Compound  Space group  System  Method  Result  experiment
orthorhombic copper manganese tin selenide CuMnSnSe4  Imma  -  DFT (LDA)  average DOS within approximately ±0.4 eV of the Fermi level 0.392 states/eV per atom; spin polarization near E_F 21.12 %; maximum site-projected spin moment 3.584 μ_B  -
cubic GaB3N4  P-43m  -  hybrid DFT (HSE06)  mixing energy relative to GaN and BN in the F-43m structure 357.0 meV per atom  -
monoclinic lithium tantalum oxide Li3TaO4  C2/m  -  hybrid DFT (HSE06)  ΔH_f -2.52 eV atom⁻¹  -
rhombohedral Ge5Si4C  R3m  -  PET-OMat-S (machine-learned potential)  cell volume per atom 19.9 A^3/atom  -
Ca2HfO4  Pbam  (100) surface, 11.4 Å film  hybrid DFT (HSE06)  surface energy γ 1.47 J/m2  -
cubic strontium calcium silicide SrCaSi (110)  F-43m  slab thickness = 12.9 Å  HSE12s  conduction band minimum below the vacuum level 2.72 eV  -
A15 Mo3Si  Pm-3n  -  r2SCAN-L  ΔH_f -0.27 eV atom⁻¹  formation enthalpy -116.4 kJ/mol (cubic)
monoclinic indium gallium aluminum arsenide In3Ga2Al3As8  Cm  substitutional Se impurity at the As site (site 4 of 8), sublattice concentration 1/24  PET-OMat-S+D3(BJ) (machine-learned potential)  ΔE_sub -0.15 eV  -